Formula & System & Method & Remark & Initial-state Zn 1s binding energy relative to the average for zinc in the defect-free film [eV] & Change in the atom's initial-state Zn 1s binding energy on introducing the defect [eV] \\
\hline
a-InGaZnO4 & Zn atom (bonded to 4 O; 1.80 Å from the defect) at an O vacancy (charge +2; the missing O was bonded to 2 Ga and 1 Zn; nearest metals Zn at 1.8 Å, Ga at 2.2 Å, Ga at 2.3 Å, Zn at 2.9 Å and Zn at 3.4 Å) & r2SCAN & not checked against measurements; a learned potential made the glass; without the cell's charged background, about 0.2 eV higher per unit of positive charge; with the core hole its sign may differ & -0.26 & -0.01 \\